Ag₂CuAlS₄ [I4̄] was studied in DFT-r2SCAN, where its theoretical band gap E_g equals 0.00 eV. HfSnS₂Te₂ [P3̄m1] (-1% biaxial strain parallel to (0001)) was studied in rev-vdW-DF2, where its atomic volume equals 25.7 Å³ per atom.